Relaxed structures from a DFT study of As on Al's site near the interface of Al2O3 on cation-terminated In0.5Ga0.5As(001)

They can include metastable forms and reference structures, such as a clean host or a free molecule. Learned potentials proposed many of the starting structures, and made any amorphous part.

A periodic cell (Al57As49Ga28H2In28O98), relaxed in r2SCAN:
262
Lattice="11.849 0 0 0 11.7451 0 0.4268 0.5867 31.418" pbc="T T T"
In 0.477 0.124 0.064
Ga 9.113 3.157 0.117
O 7.923 10.661 0.121
Ga 2.697 3.292 0.265
In 11.442 6.645 0.306
In 6.147 0.083 0.447
Ga 2.929 9.152 0.812
Ga 8.984 9.318 0.859
As 4.41 4.725 1.526
As 7.672 1.817 1.665
As 10.288 4.718 1.666
As 7.553 7.471 1.717
As 1.704 1.651 1.838
As 1.584 7.469 1.833
As 10.58 10.786 1.904
As 4.451 10.599 1.974
In 0.072 3.204 3.13
In 5.95 3.257 3.095
Ga 9.044 0.36 3.238
Ga 3.134 6.068 3.197
Ga 8.898 6.069 3.234
In 6.021 8.944 3.279
In 0.108 9.106 3.328
Ga 3.034 0.308 3.386
As 1.725 4.608 4.634
As 7.667 10.511 4.622
As 4.492 1.758 4.711
As 10.342 1.818 4.726
As 7.555 4.613 4.696
As 10.326 7.544 4.67
As 4.374 7.563 4.739
As 1.723 10.518 4.803
In 6.062 0.204 6.137
In 0.121 6.087 6.117
Ga 8.986 9.036 6.136
In 11.919 0.275 6.175
Ga 3.069 3.172 6.159
Ga 8.95 3.199 6.193
In 6.008 6.1 6.189
Ga 3.058 9.039 6.239
As 1.707 1.709 7.638
As 7.624 1.68 7.642
As 4.419 4.614 7.646
As 10.363 4.639 7.622
As 1.684 7.543 7.644
As 7.624 7.582 7.63
As 4.456 10.508 7.644
As 10.342 10.493 7.616
Ga 3.067 0.219 9.097
Ga 8.985 0.199 9.1
In 6.016 3.136 9.117
In 11.935 3.151 9.117
Ga 3.057 6.073 9.098
Ga 9.006 6.101 9.084
In 6.017 9.02 9.128
In 11.917 9.008 9.1
As 7.645 4.623 10.544
As 1.686 10.474 10.539
As 10.357 1.645 10.577
As 4.43 1.66 10.588
As 1.686 4.635 10.569
As 4.432 7.502 10.572
As 10.364 7.515 10.599
As 7.631 10.476 10.578
Ga 8.992 3.142 12.016
Ga 3.045 3.154 12.004
Ga 3.022 8.966 11.981
Ga 8.963 8.965 12.034
In 6.073 6.069 12.063
In 11.976 6.068 12.113
In 11.941 11.898 12.059
In 6.06 11.954 12.065
As 4.434 10.378 13.395
As 1.68 1.696 13.458
As 7.647 1.716 13.518
As 10.374 4.549 13.533
As 4.449 4.581 13.473
As 10.312 10.402 13.497
As 7.648 7.522 13.579
As 1.705 7.574 13.584
Ga 3.081 11.889 14.745
Ga 8.986 11.914 14.934
In 5.972 3.108 15.013
Ga 9.008 5.978 15.023
Ga 3.17 6.086 14.954
In 5.972 8.99 15.001
In 11.894 3.031 15.055
In 11.805 8.924 15.067
As 1.626 10.592 16.228
As 4.497 1.367 16.322
As 1.84 4.513 16.3
As 7.444 10.659 16.373
As 10.379 1.434 16.529
As 7.67 4.471 16.476
As 4.576 7.405 16.565
As 10.346 7.356 16.658
Ga 2.876 8.923 17.469
Ga 3.04 2.777 17.607
Ga 8.729 9.01 17.605
Ga 8.87 2.769 17.951
In 0.527 5.981 17.952
In 0.478 0.359 18.078
In 6.563 6.191 18.088
O 1.509 7.806 18.159
In 6.028 0.377 18.338
O 1.553 2.108 18.57
O 7.412 8.017 18.577
O 7.812 1.494 18.914
H 9.689 3.652 18.927
O 4.234 3.138 18.973
O 2.68 9.91 19.089
O 3.453 5.806 19.245
O 8.676 10.137 19.202
O 4.217 0.613 19.612
Al 1.168 8.684 19.635
O 5.652 10.212 19.645
O 0.693 4.714 19.657
Al 4.648 4.656 19.713
O 6.387 4.908 19.739
Al 7.141 9.288 19.796
O 11.38 9.366 19.753
Al 1.129 3.03 20.018
O 11.645 11.781 20.008
Al 3.935 10.692 20.103
Al 10.142 10.72 20.135
O 11.959 7.184 20.531
Al 4.238 2.163 20.578
Al 3.243 6.783 20.639
Al 7.986 1.584 20.73
O 6.185 2.244 20.85
O 11.454 2.568 20.761
O 4.963 7.187 20.782
O 2.378 8.262 20.919
O 9.558 0.589 21.11
O 2.526 2.995 21.104
Al 0.568 5.644 21.135
O 8.568 3.239 21.377
O 4.661 4.1 21.425
O 7.239 8.451 21.394
Al 11.001 8.464 21.351
O 9.654 9.698 21.527
Al 11.419 0.935 21.616
Al 6.611 3.968 21.556
O 2.267 5.744 21.79
O 3.194 10.608 21.793
Al 10.3 3.394 21.851
O 7.333 12.06 21.938
O 11.048 5.019 22.102
O 4.256 1.222 22.184
As 5.894 7.436 22.199
O 1.244 0.98 22.382
Al 3.098 4.23 22.408
O 6.817 5.763 22.357
Al 2.19 9.228 22.392
Al 5.965 1.298 22.537
O 9.942 7.487 22.49
O 0.383 9.19 22.468
Al 8.599 8.71 22.607
Al 8.951 11.626 22.819
Al 2.838 12.086 22.852
O 10.837 11.597 23.082
O 11.044 2.477 23.208
O 6.541 2.955 23.205
Al 10.404 6.07 23.399
O 1.662 3.881 23.634
Al 1.09 2.165 23.747
O 4.139 5.074 23.739
O 2.853 8.177 23.685
O 8.533 10.098 23.762
Al 11.826 10.361 23.769
O 8.841 1.349 23.905
O 7.669 7.76 23.902
Al 7.507 6.022 23.987
O 1.813 10.51 24.008
O 9.081 5.186 24.152
O 6.173 0.696 24.342
O 2.807 1.377 24.346
Al 3.622 6.708 24.306
O 11.793 6.397 24.441
Al 7.33 2.031 24.479
Al 10.356 1.759 24.828
Al 1.141 5.109 24.839
O 5.097 7.086 25.076
Al 2.372 9.229 25.092
O 12.129 1.547 25.193
Al 5.127 4.743 25.228
O 6.882 4.963 25.227
Al 8.116 9.035 25.179
O 11.072 9.631 25.188
O 2.509 6.01 25.471
O 6.347 9.675 25.481
O 9.513 7.636 25.592
Al 8.634 4.217 25.709
Al 11.416 7.84 25.691
Al 3.725 1.55 25.848
O 10.295 3.426 25.782
Al 6.123 11.403 25.782
O 4.687 3.105 25.913
O 7.846 2.64 26.02
O 9.786 0.566 26.205
O 1.259 8.392 26.165
Al 5.315 8.41 26.249
O 3.639 9.151 26.248
O 1.053 4.305 26.408
O 4.622 11.92 26.518
O 8.652 9.776 26.73
Al 10.33 10.581 26.663
Al 0.779 1.135 26.801
O 4.585 5.36 26.925
O 12.132 11.253 27.037
O 2.436 1.568 27.109
Al 2.642 5.152 27.14
O 11.211 6.634 27.064
Al 9.438 6.73 27.093
O 6.758 7.547 27.097
Al 11.408 3.712 27.154
O 6.988 12.144 27.181
Al 8.509 1.336 27.297
O 8.82 5.102 27.254
Al 2.575 8.224 27.525
Al 4.915 3.696 27.717
O 11.588 2.109 27.875
Al 5.753 6.334 28.021
O 4.329 7.714 28.046
O 1.986 6.56 28.073
Al 7.725 8.886 28.058
O 10.861 9.505 28.194
O 3.165 3.852 28.259
Al 5.461 12.169 28.321
O 6.379 4.619 28.399
O 6.111 9.718 28.402
O 4.957 2.141 28.463
O 8.918 2.709 28.48
Al 12.155 6.272 28.483
O 8.941 7.5 28.534
Al 12.229 10.492 28.601
Al 8.105 4.244 28.704
O 11.771 4.559 28.739
O 1.96 9.588 28.668
Al 3.12 1.99 28.761
O 9.264 12.09 28.769
O 3.758 11.936 29.123
Al 10.569 1.461 29.213
Al 5.212 8.569 29.349
Al 10.062 8.54 29.487
O 8.486 9.555 29.546
O 6.08 7.059 29.714
O 11.49 7.258 29.707
Al 3.048 10.513 29.731
O 11.754 11.815 29.721
Al 8.124 11.219 29.778
O 6.549 12.052 29.811
O 1.745 2.151 29.911
Al 0.664 3.559 30.048
O 8.352 4.754 30.427
O 4.154 9.332 30.496
O 10.909 2.703 30.575
H 4.159 3.209 30.719
O 1.536 4.652 31.097
O 10.498 8.866 31.208
O 2.175 10.803 31.226
In 6.938 6.219 31.414

A periodic cell (Al57As49Ga28H2In28O98, charge +1, net moment 1 μB), relaxed in r2SCAN:
262
Lattice="11.849 0 0 0 11.7451 0 0.4268 0.5867 31.418" pbc="T T T"
In 0.492 0.099 0.047
Ga 9.107 3.128 0.084
O 7.91 10.598 0.133
Ga 2.67 3.311 0.234
In 11.461 6.587 0.264
In 6.156 0.048 0.456
Ga 2.934 9.145 0.845
Ga 9.001 9.268 0.839
As 4.403 4.74 1.51
As 7.669 1.804 1.656
As 10.274 4.704 1.655
As 7.556 7.457 1.732
As 1.706 1.655 1.821
As 1.571 7.453 1.832
As 10.575 10.774 1.88
As 4.442 10.615 2.001
In 0.068 3.208 3.107
In 5.944 3.265 3.066
Ga 9.045 0.359 3.219
Ga 3.132 6.073 3.19
Ga 8.905 6.068 3.235
In 6.026 8.95 3.271
In 0.107 9.107 3.308
Ga 3.03 0.337 3.391
As 1.711 4.621 4.627
As 7.659 10.529 4.618
As 4.485 1.794 4.711
As 10.333 1.834 4.711
As 7.545 4.621 4.688
As 4.362 7.586 4.731
As 10.318 7.567 4.669
As 1.711 10.535 4.792
In 6.06 0.238 6.126
In 0.117 6.116 6.11
Ga 8.981 9.067 6.134
In 11.912 0.302 6.16
Ga 3.06 3.208 6.161
Ga 8.945 3.222 6.186
In 6.002 6.128 6.171
Ga 3.054 9.071 6.233
As 1.693 1.744 7.628
As 7.614 1.717 7.64
As 4.405 4.666 7.64
As 10.347 4.681 7.614
As 1.673 7.585 7.638
As 7.607 7.618 7.618
As 10.329 10.541 7.611
As 4.445 10.554 7.635
Ga 3.057 0.269 9.098
Ga 8.981 0.251 9.109
In 6.012 3.197 9.107
In 11.93 3.202 9.107
Ga 3.045 6.127 9.105
Ga 8.989 6.151 9.084
In 6.013 9.073 9.123
In 11.912 9.066 9.094
As 7.624 4.688 10.549
As 1.664 10.544 10.54
As 4.412 1.736 10.57
As 10.346 1.716 10.576
As 1.665 4.695 10.568
As 4.418 7.572 10.566
As 10.348 7.582 10.58
As 7.619 10.534 10.579
In 6.053 0.303 12.049
Ga 3.033 3.223 12.01
Ga 8.989 3.224 12.026
Ga 3.003 9.035 11.98
Ga 8.966 9.037 12.041
In 11.937 0.245 12.077
In 6.048 6.142 12.075
In 11.945 6.139 12.109
As 4.403 10.49 13.356
As 1.653 1.811 13.48
As 7.636 1.807 13.508
As 4.416 4.658 13.483
As 10.315 10.482 13.499
As 10.359 4.635 13.553
As 1.673 7.645 13.567
As 7.653 7.585 13.571
Ga 3.069 11.996 14.742
In 6.002 9.143 14.918
Ga 8.985 12.014 14.923
In 5.981 3.218 15.022
Ga 3.069 6.118 14.956
In 11.923 3.197 15.122
Ga 9.006 6.062 15.069
In 11.801 8.998 15.083
As 1.61 10.698 16.211
As 4.481 1.49 16.299
As 7.443 10.772 16.337
As 4.528 7.556 16.401
As 10.367 1.562 16.513
As 7.647 4.57 16.544
As 1.754 4.715 16.475
As 10.341 7.458 16.684
Ga 2.902 9.036 17.402
Ga 3.027 2.892 17.609
Ga 8.741 9.133 17.579
In 6.453 6.48 17.866
In 0.439 0.463 18.049
Ga 8.879 2.825 18.014
O 1.54 7.96 18.13
In 6.013 0.489 18.3
In 0.421 6.198 18.265
O 1.565 2.159 18.554
O 7.391 8.201 18.559
O 7.831 1.528 18.929
O 4.287 3.254 18.93
H 9.66 3.722 19.01
O 2.796 9.998 19.065
O 8.819 10.264 19.128
O 3.487 6.025 19.474
O 5.701 10.396 19.534
O 4.206 0.728 19.582
Al 1.358 8.935 19.575
O 0.721 4.673 19.732
Al 4.559 4.727 19.768
O 6.17 5.476 19.759
O 11.528 9.374 19.784
Al 7.237 9.53 19.806
Al 1.13 2.994 20.048
O 11.725 11.818 20
Al 10.262 10.719 20.142
Al 4.005 10.809 20.106
O 11.835 7.024 20.461
Al 4.31 2.202 20.612
Al 8.027 1.497 20.758
O 11.46 2.569 20.818
O 6.243 2.169 20.889
O 2.325 8.292 20.922
Al 3.088 6.756 20.956
O 9.624 0.583 21.131
O 2.568 2.942 21.078
Al 0.433 5.544 21.23
As 6.228 6.719 21.267
Al 11.056 8.416 21.339
O 4.716 3.981 21.395
O 7.279 8.943 21.39
O 8.534 3.143 21.498
O 9.791 9.724 21.522
Al 11.459 0.925 21.672
O 3.212 10.606 21.765
Al 10.277 3.329 21.947
Al 6.672 3.656 21.882
O 7.395 11.969 21.94
O 2.112 5.638 21.952
O 4.55 6.788 21.97
O 4.3 1.161 22.196
O 10.923 4.968 22.21
O 1.291 0.957 22.402
Al 3.063 4.078 22.44
O 6.843 5.431 22.395
O 9.912 7.478 22.43
Al 2.223 9.23 22.436
Al 8.566 8.741 22.528
O 0.419 9.085 22.515
Al 5.991 1.067 22.618
Al 9.049 11.537 22.812
Al 2.873 12.048 22.864
O 10.93 11.537 23.097
O 11.047 2.368 23.237
O 6.49 2.707 23.361
Al 10.253 6.111 23.474
O 1.63 3.769 23.622
O 2.948 8.09 23.612
O 4.167 4.731 23.734
Al 1.089 2.08 23.806
O 7.686 7.751 23.828
O 8.663 10.064 23.773
Al 11.864 10.264 23.803
O 8.865 1.238 23.933
Al 3.824 6.532 23.902
O 1.885 10.368 24.037
Al 7.205 6.098 24.103
O 8.925 5.245 24.224
O 6.196 0.473 24.391
O 2.822 1.275 24.385
O 11.762 6.386 24.413
Al 7.352 1.801 24.593
Al 1.179 5.131 24.73
O 5.377 6.882 24.661
Al 10.348 1.698 24.88
Al 2.462 8.997 25.069
Al 8.234 8.976 25.115
O 12.124 1.498 25.247
Al 5.09 4.472 25.219
O 6.81 4.784 25.237
O 11.096 9.574 25.228
O 2.631 5.974 25.251
O 6.419 9.57 25.407
O 9.531 7.594 25.558
Al 8.56 4.168 25.678
Al 11.45 7.791 25.693
O 10.262 3.387 25.763
Al 3.715 1.396 25.905
Al 5.46 8.188 25.876
Al 6.126 11.239 25.866
O 4.688 2.923 25.989
O 7.851 2.542 26.064
O 1.304 8.325 26.187
O 3.784 8.754 26.188
O 9.781 0.513 26.258
O 1.064 4.314 26.309
O 4.605 11.758 26.572
O 8.642 9.71 26.723
Al 10.329 10.519 26.686
Al 0.765 1.063 26.846
O 4.569 5.306 26.835
Al 2.654 5.098 27.011
O 11.192 6.572 27.038
Al 9.426 6.658 27.046
O 2.426 1.466 27.149
Al 11.438 3.675 27.081
O 6.623 7.459 27.051
O 12.127 11.187 27.056
O 8.752 5.054 27.236
O 6.977 12.067 27.219
Al 8.494 1.286 27.353
Al 2.641 8.091 27.566
Al 4.891 3.637 27.744
O 11.578 2.084 27.874
O 1.962 6.45 27.972
Al 7.677 8.828 28.041
Al 5.639 6.309 28.073
O 3.14 3.803 28.203
O 10.866 9.447 28.206
O 6.3 4.599 28.449
Al 12.151 6.207 28.438
O 4.212 7.534 28.361
O 6.097 9.684 28.443
Al 5.446 12.095 28.369
O 4.945 2.081 28.507
O 8.853 2.668 28.529
O 8.908 7.457 28.467
Al 0.401 10.416 28.607
Al 8.051 4.218 28.697
O 11.774 4.5 28.684
O 1.998 9.518 28.665
Al 3.113 1.941 28.775
O 9.262 12.048 28.812
Al 10.575 1.418 29.219
O 3.742 11.891 29.17
Al 5.221 8.533 29.411
Al 10.036 8.471 29.457
O 8.477 9.491 29.535
O 6.213 7.082 29.716
O 11.478 7.183 29.674
O 11.779 11.774 29.71
Al 3.053 10.45 29.756
Al 8.11 11.151 29.785
O 6.546 12.003 29.84
O 1.749 2.137 29.93
Al 0.653 3.536 30.015
O 8.344 4.739 30.422
O 10.91 2.676 30.57
O 4.197 9.339 30.572
H 4.149 3.268 30.688
O 1.496 4.653 31.074
O 10.492 8.797 31.186
O 2.154 10.749 31.241
In 6.972 6.206 31.411

A periodic cell (Al57As49Ga28H2In28O98, charge +2), relaxed in r2SCAN:
262
Lattice="11.849 0 0 0 11.7451 0 0.4268 0.5867 31.418" pbc="T T T"
In 0.438 0.147 0.102
Ga 9.073 3.157 0.127
In 6.513 5.627 0.096
Ga 2.614 3.369 0.226
In 11.436 6.552 0.22
O 7.923 10.625 0.167
In 6.148 0.059 0.512
Ga 2.873 9.182 0.919
Ga 9.013 9.275 0.879
As 4.368 4.737 1.536
As 7.653 1.827 1.683
As 10.254 4.72 1.671
As 1.686 1.713 1.821
As 1.523 7.448 1.826
As 7.55 7.488 1.767
As 10.565 10.791 1.915
As 4.419 10.635 2.031
In 0.051 3.237 3.146
In 5.925 3.28 3.106
Ga 9.033 0.38 3.247
Ga 3.104 6.094 3.204
Ga 8.898 6.093 3.265
In 6.011 8.976 3.31
In 0.096 9.111 3.335
Ga 3.016 0.381 3.4
As 1.702 4.647 4.65
As 7.655 10.554 4.637
As 4.474 1.81 4.737
As 10.326 1.849 4.73
As 7.537 4.643 4.703
As 4.346 7.598 4.74
As 10.313 7.581 4.694
As 1.705 10.561 4.789
In 6.06 0.26 6.145
In 0.12 6.142 6.134
Ga 8.98 9.089 6.143
In 11.914 0.32 6.172
Ga 3.058 3.234 6.172
Ga 8.943 3.244 6.195
In 5.996 6.151 6.182
Ga 3.052 9.1 6.232
As 1.699 1.764 7.634
As 10.351 4.698 7.624
As 7.609 7.643 7.622
As 4.449 10.568 7.643
As 10.334 10.557 7.62
As 7.62 1.74 7.653
As 4.409 4.686 7.653
As 1.682 7.615 7.651
Ga 3.07 0.292 9.084
Ga 8.993 0.272 9.101
In 6.024 3.224 9.107
In 11.943 3.224 9.101
Ga 3.057 6.153 9.1
Ga 8.997 6.179 9.067
In 6.026 9.097 9.118
In 11.925 9.094 9.095
As 7.645 4.72 10.546
As 1.688 10.569 10.54
As 10.368 1.733 10.574
As 4.429 1.754 10.568
As 1.681 4.714 10.57
As 4.442 7.589 10.57
As 10.355 7.605 10.577
As 7.637 10.553 10.582
In 6.074 0.327 12.025
Ga 3.057 3.241 11.987
Ga 9.02 3.256 11.987
Ga 3.038 9.064 11.952
Ga 8.987 9.059 12.025
In 11.967 0.273 12.056
In 6.074 6.166 12.064
In 11.953 6.162 12.078
As 4.427 10.522 13.358
As 1.692 1.826 13.482
As 7.668 1.847 13.475
As 4.445 4.671 13.477
As 1.704 7.66 13.528
As 10.344 10.51 13.489
As 10.385 4.649 13.552
As 7.682 7.601 13.584
Ga 3.101 0.276 14.743
Ga 9.045 0.346 14.859
Ga 3.086 6.141 14.904
In 6.032 9.171 14.889
In 6.015 3.226 14.985
In 11.862 9.021 15.019
In 11.98 3.23 15.089
Ga 9.039 6.071 15.051
As 1.648 10.707 16.22
As 4.536 1.511 16.312
As 7.519 10.82 16.274
As 4.516 7.59 16.354
As 10.425 1.608 16.497
As 1.835 4.713 16.476
As 7.673 4.541 16.562
As 10.448 7.44 16.633
Ga 2.921 9.05 17.411
Ga 8.859 9.143 17.368
Ga 3.165 2.958 17.644
In 6.416 6.469 17.759
In 0.497 0.524 18.001
Ga 8.939 2.83 18.003
In 6.109 0.46 18.22
In 0.507 6.173 18.235
O 1.607 7.95 18.209
O 7.384 8.229 18.164
O 1.73 2.137 18.6
O 7.912 1.488 18.919
O 4.459 3.36 18.987
H 9.686 3.709 19.047
O 2.855 10.005 19.113
O 8.852 10.126 19.076
O 3.663 6.083 19.526
Al 7.25 9.342 19.516
O 4.376 0.709 19.605
Al 1.439 8.943 19.628
O 5.76 10.249 19.637
O 0.888 4.659 19.761
Al 4.787 4.843 19.849
O 11.598 9.334 19.892
O 11.725 11.766 19.931
O 6.323 5.891 19.98
Al 1.259 2.973 20.069
Al 10.282 10.634 20.082
Al 4.089 10.792 20.13
O 11.88 6.976 20.536
Al 4.442 2.241 20.576
Al 8.093 1.434 20.721
O 11.566 2.5 20.792
O 6.349 2.162 20.899
O 7.417 8.171 20.888
Al 3.302 6.851 20.991
O 2.388 8.307 21.004
O 9.662 0.479 21.115
O 2.7 2.952 21.115
Al 0.626 5.534 21.24
O 4.875 4.034 21.438
Al 11.107 8.35 21.37
O 9.692 9.599 21.447
O 8.648 3.06 21.502
Al 11.499 0.832 21.607
As 6.496 6.778 21.58
O 3.259 10.624 21.827
Al 10.389 3.262 21.897
Al 6.82 3.603 21.91
O 4.839 7.091 21.926
O 7.418 11.873 21.895
O 2.315 5.701 21.985
O 4.379 1.206 22.176
O 11.089 4.885 22.193
O 1.305 0.913 22.374
O 7.059 5.329 22.383
Al 8.573 8.578 22.386
Al 3.191 4.106 22.453
O 9.934 7.406 22.507
Al 2.244 9.25 22.511
Al 6.058 1.041 22.586
O 0.428 9.004 22.586
Al 9.05 11.433 22.761
Al 2.939 12.137 22.794
O 7.238 7.537 23.089
O 10.913 11.398 23.079
O 11.069 2.288 23.222
O 6.587 2.649 23.367
Al 10.37 5.97 23.401
O 1.677 3.752 23.591
O 3.029 8.141 23.707
O 8.504 9.866 23.653
Al 1.092 2.045 23.782
O 4.229 4.832 23.769
O 8.884 1.088 23.926
Al 11.841 10.17 23.863
Al 3.815 6.574 24.099
O 1.822 10.338 24.118
O 2.831 1.305 24.343
O 9.059 5.215 24.26
Al 7.422 6.2 24.31
O 11.813 6.372 24.404
O 6.218 12.15 24.358
Al 7.394 1.708 24.59
Al 1.21 5.063 24.717
O 5.379 6.912 24.827
Al 10.354 1.605 24.865
O 12.129 1.411 25.222
O 6.878 4.788 25.241
Al 2.544 9.089 25.155
Al 8.072 9.16 25.203
O 10.961 9.358 25.222
Al 5.148 4.543 25.274
O 2.59 5.97 25.31
O 8.39 7.394 25.404
O 6.336 9.571 25.441
Al 11.695 7.754 25.648
O 10.254 3.294 25.733
Al 8.585 4.093 25.697
Al 3.675 1.453 25.9
Al 6.023 11.269 25.872
O 7.856 2.477 26.046
O 4.675 2.97 25.98
Al 5.415 8.189 26.053
O 1.363 8.379 26.223
O 1.007 4.296 26.291
O 3.777 8.791 26.343
O 9.758 12.179 26.257
O 4.511 11.772 26.524
Al 0.735 0.998 26.846
O 8.628 9.68 26.772
Al 10.303 10.476 26.781
O 4.533 5.328 26.892
Al 9.096 6.714 26.948
O 10.905 6.766 26.877
O 2.376 1.484 27.13
Al 11.403 3.593 27.058
Al 2.59 5.105 27.062
O 12.102 11.108 27.057
O 8.725 5.023 27.236
O 6.919 12.036 27.215
O 6.486 7.471 27.256
Al 8.46 1.243 27.37
Al 2.579 8.094 27.687
O 11.532 2.021 27.849
Al 4.847 3.634 27.765
O 1.763 6.468 27.917
Al 7.556 8.827 28.143
O 3.089 3.806 28.201
Al 5.541 6.284 28.23
Al 11.912 6.234 28.31
O 10.804 9.46 28.27
O 8.802 7.48 28.446
Al 5.405 12.069 28.428
O 4.886 2.06 28.482
O 8.802 2.646 28.512
O 6.256 4.582 28.491
O 4.075 7.475 28.512
O 5.962 9.697 28.473
O 11.659 4.51 28.595
Al 8.02 4.206 28.733
O 1.933 9.514 28.742
Al 12.195 10.417 28.68
Al 3.052 1.938 28.784
O 9.238 12.026 28.81
Al 10.542 1.419 29.243
O 3.681 11.886 29.163
Al 5.128 8.527 29.496
Al 9.948 8.453 29.483
O 11.31 7.132 29.626
O 8.39 9.497 29.574
O 11.744 11.795 29.728
O 6.131 7.091 29.822
Al 2.995 10.474 29.824
Al 8.098 11.172 29.847
O 1.671 2.168 29.897
O 6.53 12.013 29.865
Al 0.589 3.582 29.988
O 8.316 4.748 30.433
O 10.863 2.712 30.542
H 4.058 3.329 30.635
O 4.137 9.376 30.632
O 1.442 4.715 31.01
O 10.472 8.809 31.174
O 2.105 10.8 31.29
